Compound, Symmetry, Case, Theory, Theoretical E_g [eV]
(110)-oriented Rh2Sn surface, "Pnma, no. 62", 10.0 Å film, HSE12, 0.00